{"formula": "Si-I", "case": "Na_{i}-Pt_{Si}, net spin 1 μB at charge +2 and 0 μB at charge +1", "xc": "DD-r²SCAN", "remark": "the spin is unsure; the pair isn't bound at some charges; such values missed their lab check", "Franck–Condon energy EFC in final charge state +2, from the ground-state geometry of initial charge state +1 [eV]": 0.13, "Huang–Rhys factor on the q = +2 potential energy surface, starting from the q = +1 structure": 8.8, "effective phonon energy at charge +2, +2/+1 configuration coordinate [meV]": 14, "Franck–Condon energy EFC in final charge state +1, from the ground-state geometry of initial charge state +2 [eV]": 0.14, "Huang–Rhys factor on the q = +1 potential energy surface, starting from the q = +2 structure": 7.0, "effective phonon energy at charge +1, +2/+1 configuration coordinate [meV]": 19}
{"formula": "baddeleyite-type HfO2", "case": "N_{i}-H_{i}, net spin 0 μB at charge +2 and 1 μB at charge +1, in a metastable form at charge +1", "xc": "HSE", "remark": "one charge is never the lowest (negative U); from an extrapolated curve; such values missed their lab check", "Franck–Condon energy EFC in final charge state +1, from the ground-state geometry of initial charge state +2 [eV]": 0.90, "Huang–Rhys factor on the q = +1 potential energy surface, starting from the q = +2 structure": 23}
{"formula": "β-Si3N4", "case": "N_{Si} center, net spin 1 μB at charge 0 and 0 μB at charge -1, in a metastable form at charge -1", "xc": "r²SCAN", "remark": "such values missed their lab check", "Franck–Condon energy EFC in final charge state 0, from the ground-state geometry of initial charge state -1 [eV]": 0.71, "Huang–Rhys factor on the q = 0 potential energy surface, starting from the q = -1 structure": 12, "effective phonon energy at charge 0, 0/-1 configuration coordinate [meV]": 49, "Franck–Condon energy EFC in final charge state -1, from the ground-state geometry of initial charge state 0 [eV]": 0.67, "Huang–Rhys factor on the q = -1 potential energy surface, starting from the q = 0 structure": 12, "effective phonon energy at charge -1, 0/-1 configuration coordinate [meV]": 44}
{"formula": "wurtzite GaN", "case": "Sb_{Ga} center, net spin 1 μB at charge +1 and 0 μB at charge 0", "xc": "HSE", "remark": "such values missed their lab check", "Franck–Condon energy EFC in final charge state +1, from the ground-state geometry of initial charge state 0 [eV]": 1.40, "Franck–Condon energy EFC in final charge state 0, from the ground-state geometry of initial charge state +1 [eV]": 0.68}
{"formula": "Ga1 In1 O4 Zn1", "sg": "#10", "case": "Vac_{O}-Vac_{In}, with its cations ordered, on the In site with 6 O neighbours at a mean 2.19 Å and the O site with 3 In + 1 Zn neighbours at a mean 2.12 Å, net spin 2 μB at charge +1 and 1 μB at charge 0", "xc": "HSE", "remark": "one charge is never the lowest (negative U); from an extrapolated curve; such values missed their lab check", "Franck–Condon energy EFC in final charge state +1, from the ground-state geometry of initial charge state 0 [eV]": 1.04, "Huang–Rhys factor on the q = +1 potential energy surface, starting from the q = 0 structure": 36}
{"formula": "4H-SiC", "case": "B_{i} center, net spin 1 μB at charge +2 and 0 μB at charge +1", "xc": "DD-r²SCAN", "remark": "such values missed their lab check", "Franck–Condon energy EFC in final charge state +2, from the ground-state geometry of initial charge state +1 [eV]": 0.64, "Huang–Rhys factor on the q = +2 potential energy surface, starting from the q = +1 structure": 9.7, "effective phonon energy at charge +2, +2/+1 configuration coordinate [meV]": 62, "Franck–Condon energy EFC in final charge state +1, from the ground-state geometry of initial charge state +2 [eV]": 0.52, "Huang–Rhys factor on the q = +1 potential energy surface, starting from the q = +2 structure": 7.1, "effective phonon energy at charge +1, +2/+1 configuration coordinate [meV]": 67}
{"formula": "alpha-quartz SiO2", "case": "Mg_{Si} center, net spin 1 μB at charge -1 and 0 μB at charge -2", "xc": "HSE", "remark": "such values missed their lab check", "Franck–Condon energy EFC in final charge state -1, from the ground-state geometry of initial charge state -2 [eV]": 0.83, "Huang–Rhys factor on the q = -1 potential energy surface, starting from the q = -2 structure": 19, "effective phonon energy at charge -1, -1/-2 configuration coordinate [meV]": 30, "Franck–Condon energy EFC in final charge state -2, from the ground-state geometry of initial charge state -1 [eV]": 1.36, "Huang–Rhys factor on the q = -2 potential energy surface, starting from the q = -1 structure": 30, "effective phonon energy at charge -2, -1/-2 configuration coordinate [meV]": 38}
{"formula": "beta-Ga2O3", "case": "gallium-site technetium, at the Ga site with 6 O neighbors (average distance 2.00 Å), spin moment 1 μB in the +3 charge state and 2 μB in the +2 charge state, with the +3 charge state in a metastable structure", "xc": "DD-r²SCAN", "remark": "such values missed their lab check", "Franck–Condon energy EFC in final charge state +3, from the ground-state geometry of initial charge state +2 [eV]": 0.95, "Huang–Rhys factor on the q = +3 potential energy surface, starting from the q = +2 structure": 25, "effective phonon energy at charge +3, +3/+2 configuration coordinate [meV]": 30, "Franck–Condon energy EFC in final charge state +2, from the ground-state geometry of initial charge state +3 [eV]": 1.08, "Huang–Rhys factor on the q = +2 potential energy surface, starting from the q = +3 structure": 28, "effective phonon energy at charge +2, +3/+2 configuration coordinate [meV]": 32}